tetragonal Al3Ti in I4/mmm, Sc-on-Al substitution, most stable of the symmetry-inequivalent sites, chemical-potential limits from the pure elements or the onset of spontaneous vacancies, other compounds neglected | RPBE on r2SCAN geometries (remark: not checked against measurements) | solution energy (Ti-rich, Sc from bulk Sc) 0.00 eV | solution energy (Al-rich, Sc from bulk Sc) 0.52 eV
orthorhombic CMo2 in Pbcn, one O atom captured by the C monovacancy, O coordination: 6 Mo, incl. E_f(V_C) vs. elemental C, O source: O2 gas | r2SCAN+rVV10 on rescaled r2SCAN geometries (remark: not checked against measurements) | solution energy (without zero-point energy) -0.88 eV | solution energy (with zero-point energy from r2SCAN) -0.86 eV